{"formula": "C₂₆H₃₆N₄O₆", "sg": "P1̄, No. 2", "xc": "r2SCAN+rVV10", "N 2p PDOS per atom integrated over occupied states": 3.7, "normalized first moment of the occupied N 2p projected density of states about the VBM [eV]": -4.26}
{"formula": "Sn₂Cu₂Gd", "sg": "P4/nmm, No. 129", "xc": "r2SCAN", "Sn 5s PDOS per atom integrated over occupied states": 1.4, "occupied Sn 5s band center relative to the Fermi level [eV]": -7.84, "Sn 5p PDOS per atom integrated over occupied states": 3.1, "occupied Sn 5p band center relative to the Fermi level [eV]": -3.21}
{"formula": "SnInMg₂Ba", "sg": "P4/nmm, No. 129", "xc": "r2SCAN", "Ba 5p PDOS per atom integrated over occupied states": 6.0, "occupied Ba 5p band center relative to the Fermi level [eV]": -13.82, "In 5s PDOS per atom integrated over occupied states": 1.5, "occupied In 5s band center relative to the Fermi level [eV]": -5.16, "In 5p PDOS per atom integrated over occupied states": 2.8, "occupied In 5p band center relative to the Fermi level [eV]": -1.83}
{"formula": "KBe4P3", "sg": "P4/mmm", "xc": "r2SCAN", "K 3p PDOS per atom integrated over occupied states": 6.0, "normalized first moment of the occupied K 3p projected density of states about the VBM [eV]": -14.37, "P 3p PDOS per atom integrated over occupied states": 3.8, "normalized first moment of the occupied P 3p projected density of states about the VBM [eV]": -3.06}
{"formula": "CsKHfO3", "sg": "Cmcm", "xc": "r2SCAN", "Cs 5p PDOS per atom integrated over occupied states": 5.9, "normalized first moment of the occupied Cs 5p projected density of states about the VBM [eV]": -7.46, "K 3p PDOS per atom integrated over occupied states": 6.0, "normalized first moment of the occupied K 3p projected density of states about the VBM [eV]": -11.75, "Hf 5d PDOS per atom integrated over occupied states": 1.9, "normalized first moment of the occupied Hf 5d projected density of states about the VBM [eV]": -2.11}
{"formula": "PuLi₂AsN", "sg": "I4/mcm, No. 140", "xc": "r2SCAN", "Pu 6d PDOS per atom integrated over occupied states": 2.3, "normalized first moment of the occupied Pu 6d projected density of states about the VBM [eV]": -3.21, "Pu 5f PDOS per atom integrated over occupied states": 5.2, "normalized first moment of the occupied Pu 5f projected density of states about the VBM [eV]": -1.08, "As 4s PDOS per atom integrated over occupied states": 1.4, "normalized first moment of the occupied As 4s projected density of states about the VBM [eV]": -9.88}
{"formula": "Hf₂V₂O₁₂S", "sg": "Cc, No. 9", "xc": "r2SCAN", "Hf 5d PDOS per atom integrated over occupied states": 1.6, "normalized first moment of the occupied Hf 5d projected density of states about the VBM [eV]": -3.16, "V 3d PDOS per atom integrated over occupied states": 2.9, "normalized first moment of the occupied V 3d projected density of states about the VBM [eV]": -3.09, "S 3p PDOS per atom integrated over occupied states": 1.2, "normalized first moment of the occupied S 3p projected density of states about the VBM [eV]": -6.66}
{"formula": "InRuY₃", "sg": "Fmmm, No. 69", "xc": "r2SCAN", "Y 4d PDOS per atom integrated over occupied states": 2.0, "occupied Y 4d band center relative to the Fermi level [eV]": -1.77, "Ru 4d PDOS per atom integrated over occupied states": 7.5, "occupied Ru 4d band center relative to the Fermi level [eV]": -1.98, "In 5s PDOS per atom integrated over occupied states": 1.2, "occupied In 5s band center relative to the Fermi level [eV]": -5.83}
{"formula": "CH9Cl2N5", "sg": "P21/c", "xc": "r2SCAN+rVV10", "C 2p PDOS per atom integrated over occupied states": 1.7, "normalized first moment of the occupied C 2p projected density of states about the VBM [eV]": -6.33, "H 1s PDOS per atom integrated over occupied states": 0.5, "normalized first moment of the occupied H 1s projected density of states about the VBM [eV]": -7.24, "N 2p PDOS per atom integrated over occupied states": 3.8, "normalized first moment of the occupied N 2p projected density of states about the VBM [eV]": -5.62}
{"formula": "Tutton salt Rb₂Mg(SO₄)₂·6H₂O", "xc": "r2SCAN", "Rb 4p PDOS per atom integrated over occupied states": 6.0, "normalized first moment of the occupied Rb 4p projected density of states about the VBM [eV]": -8.20, "H 1s PDOS per atom integrated over occupied states": 0.4, "normalized first moment of the occupied H 1s projected density of states about the VBM [eV]": -6.76, "S 3p PDOS per atom integrated over occupied states": 1.2, "normalized first moment of the occupied S 3p projected density of states about the VBM [eV]": -5.51}
{"formula": "ordered Mg₀.₂Hg₀.₈Te", "sg": "I4̄m2, No. 119", "xc": "r2SCAN+rVV10", "Hg 5d PDOS per atom integrated over occupied states": 10, "normalized first moment of the occupied Hg 5d projected density of states about the VBM [eV]": -6.92, "Te 5s PDOS per atom integrated over occupied states": 1.9, "normalized first moment of the occupied Te 5s projected density of states about the VBM [eV]": -11.17, "Te 5p PDOS per atom integrated over occupied states": 4.9, "normalized first moment of the occupied Te 5p projected density of states about the VBM [eV]": -2.29}
{"formula": "Sc₂Gd₂Si₂C", "sg": "I4/mmm, No. 139", "xc": "r2SCAN", "Gd 5d PDOS per atom integrated over occupied states": 2.0, "Gd 4f PDOS per atom integrated over occupied states": 7.0, "occupied Gd 4f band center relative to the Fermi level [eV]": -5.48, "Sc 3d PDOS per atom integrated over occupied states": 1.8, "Si 3p PDOS per atom integrated over occupied states": 3.3, "occupied Si 3p band center relative to the Fermi level [eV]": -1.98}
{"formula": "MoSe₂Cl₁₂", "sg": "Fdd2, No. 43", "xc": "r2SCAN+U+rVV10", "Mo 4d PDOS per atom integrated over occupied states": 4.4, "Se 4p PDOS per atom integrated over occupied states": 2.9, "Cl 3p PDOS per atom integrated over occupied states": 5.3, "normalized first moment of the occupied Cl 3p projected density of states about the VBM [eV]": -2.33}
{"formula": "NbVFe2Sb2", "sg": "Pm", "xc": "r2SCAN", "Sb 5s PDOS per atom integrated over occupied states": 1.5, "occupied Sb 5s band center relative to the Fermi level [eV]": -10.54, "Sb 5p PDOS per atom integrated over occupied states": 3.6, "occupied Sb 5p band center relative to the Fermi level [eV]": -4.09}
{"formula": "LaPdGa2Al", "sg": "I-4m2", "xc": "r2SCAN", "La 5d PDOS per atom integrated over occupied states": 2.1, "occupied La 5d band center relative to the Fermi level [eV]": -2.12, "La 4f PDOS per atom integrated over occupied states": 0.1, "occupied La 4f band center relative to the Fermi level [eV]": -1.65, "Pd 4d PDOS per atom integrated over occupied states": 9.2, "occupied Pd 4d band center relative to the Fermi level [eV]": -3.09}
{"formula": "Sn₂Ni₅Ba", "sg": "Immm, No. 71", "xc": "r2SCAN", "Sn 5p PDOS per atom integrated over occupied states": 3.1, "occupied Sn 5p band center relative to the Fermi level [eV]": -3.09}
{"formula": "GaZnPdRh", "sg": "F4̄3m, No. 216", "xc": "r2SCAN", "Rh 4d PDOS per atom integrated over occupied states": 8.6, "occupied Rh 4d band center relative to the Fermi level [eV]": -2.80, "Pd 4d PDOS per atom integrated over occupied states": 9.4, "occupied Pd 4d band center relative to the Fermi level [eV]": -3.96, "Zn 3d PDOS per atom integrated over occupied states": 10, "occupied Zn 3d band center relative to the Fermi level [eV]": -7.79}
{"formula": "Rh₂Sr₅Sb", "sg": "I4/mcm, No. 140", "xc": "r2SCAN", "Rh 4d PDOS per atom integrated over occupied states": 9.0, "occupied Rh 4d band center relative to the Fermi level [eV]": -1.63, "Sb 5s PDOS per atom integrated over occupied states": 1.8, "occupied Sb 5s band center relative to the Fermi level [eV]": -9.23, "Sb 5p PDOS per atom integrated over occupied states": 4.9, "occupied Sb 5p band center relative to the Fermi level [eV]": -2.40}
{"formula": "FeNi2Pt8", "sg": "C2/m", "xc": "r2SCAN", "Fe 3d PDOS per atom integrated over occupied states": 6.4, "occupied Fe 3d band center relative to the Fermi level [eV]": -3.97, "Ni 3d PDOS per atom integrated over occupied states": 8.7, "occupied Ni 3d band center relative to the Fermi level [eV]": -2.07, "Pt 5d PDOS per atom integrated over occupied states": 9.0, "occupied Pt 5d band center relative to the Fermi level [eV]": -3.59}
{"formula": "RhLa₈Sb₂", "sg": "C2/m, No. 12", "xc": "r2SCAN", "La 5d PDOS per atom integrated over occupied states": 2.2, "occupied La 5d band center relative to the Fermi level [eV]": -1.43, "La 4f PDOS per atom integrated over occupied states": 0.1, "occupied La 4f band center relative to the Fermi level [eV]": -1.36, "Rh 4d PDOS per atom integrated over occupied states": 8.3, "occupied Rh 4d band center relative to the Fermi level [eV]": -2.80}
{"formula": "La2RhAu3", "sg": "Pmm2", "xc": "r2SCAN", "Au 5d PDOS per atom integrated over occupied states": 9.6, "occupied Au 5d band center relative to the Fermi level [eV]": -4.79}
{"formula": "SnPt₃Rh₂", "sg": "Fddd, No. 70", "xc": "r2SCAN", "Rh 4d PDOS per atom integrated over occupied states": 8.3, "occupied Rh 4d band center relative to the Fermi level [eV]": -2.48, "Pt 5d PDOS per atom integrated over occupied states": 9.0, "occupied Pt 5d band center relative to the Fermi level [eV]": -3.60, "Sn 5s PDOS per atom integrated over occupied states": 1.3, "occupied Sn 5s band center relative to the Fermi level [eV]": -8.83}
{"formula": "phosphorus(V) bromide", "sg": "Pbcm, No. 57", "xc": "r2SCAN+rVV10", "P 3p PDOS per atom integrated over occupied states": 2.8, "Br 4p PDOS per atom integrated over occupied states": 5.1, "normalized first moment of the occupied Br 4p projected density of states about the VBM [eV]": -2.29}
{"formula": "lead(II) squarate", "sg": "I4₁/amd, No. 141", "xc": "r2SCAN", "O 2p PDOS per atom integrated over occupied states": 4.7, "normalized first moment of the occupied O 2p projected density of states about the VBM [eV]": -3.30}